Crystal, Symmetry, Case, Theory, Remark, Result
BBe2LiO4, "I-4, No. 82", -, r2SCAN, -, bulk modulus B 209 GPa
FeO, P21/c, -, r2SCAN+U, not an altermagnet, maximum spin polarization of the current over all directions 0.00 %; maximum altermagnetic spin splitting 0.00 eV; mean altermagnetic spin-splitting energy ⟨ΔE⟩ 0.000 eV
BeCo2, "I4/mcm, No. 140", (001) slab, r2SCAN, -, γ_surf 2.83 J/m2
Mn13O24P2, "I-4c2, No. 120", -, r2SCAN+U, -, formation energy -2.12 eV atom⁻¹
MoF6·H2O, "C2, No. 5", -, r2SCAN+rVV10, -, ρ_calc 3.11 g/cm3; energy relative to competing phases 65 meV atom⁻¹; cohesive energy (E_coh) 4.07 eV atom⁻¹
Au6CoPd, "Fm-3m, No. 225", "double counting: fixed, bands: r2scan, kelvin: 600", r2SCAN+DMFT at 600 K with a fixed double counting, -, magnetic-ion contribution to the states at the poorer edge of the DMFT gap (0 if there is no gap or a wide band sets it) 0.00 %
Cu2NaO2, "Pnma, No. 62", -, r2SCAN, -, G 36 GPa; Young's modulus E 93 GPa
GeTi5, "P21/m, No. 11", -, "PET-OMat, harmonic, on a structure that the potential relaxed and DFT didn't", -, "minimum optical mode frequency at Γ from a machine-learning force field (MLFF, imaginary modes negative) 40 cm⁻¹; highest zone-centre mode wavenumber from an ML force field neglecting LO/TO splitting 276 cm⁻¹; lowest cell-doubling zone-boundary phonon frequency (MLIP, imaginary modes shown as negative) 14 cm⁻¹; frequency of the most unstable phonon mode with a machine-learned interatomic potential (negative, or 0 if all modes are stable) 0 cm⁻¹; MLIP maximum phonon frequency 276 cm⁻¹; average phonon frequency from a machine-learning interatomic potential 177 cm⁻¹"
Cd2FeMgO8Sn2, "Pmc21, No. 26", -, r2SCAN+U, -, bulk modulus B 149 GPa
Fe2SbSnTaV, "P-4m2, No. 115", -, r2SCAN, -, formation energy -0.01 eV atom⁻¹
MnCo8Ir3B4, Pm, -, r2SCAN, -, cell volume per atom 10.2 Å3/atom
TiTeF8, P21, -, r2SCAN+rVV10, -, ρ_calc 3.84 g/cm3; energy relative to competing phases 17 meV atom⁻¹; cohesive energy (E_coh) 4.40 eV atom⁻¹
Mg2VRh5B2, P4/mbm, -, r2SCAN, the magnetic order is undecided, total magnetic moment per atom 0.00 μB/atom
CoO6PdTi, "P312, No. 149", -, r2SCAN+U, -, ρ_calc 5.84 g/cm3
SrCuS2O6, P-1, -, r2SCAN, -, cell volume per atom 14.6 Å3/atom
C3HBN, P-3m1, -, HSE06, -, theoretical Eg^dir 4.29 eV